Calculations on the (100) surface of BaCa(CO3)2 (P21/m) (ending in 3 O over Ca, from the bulk band edges) with HSE06 yield a VBM depth below vacuum of 6.85 eV.